[optB86b-vdW] orthorhombic YScIn2N4 (Pmm2, No. 25): formation energy = -0.94 eV per atom
[PET-OMat-S (machine-learned potential)] Al2TeS (R-3m): volume = 21.3 Å³ per atom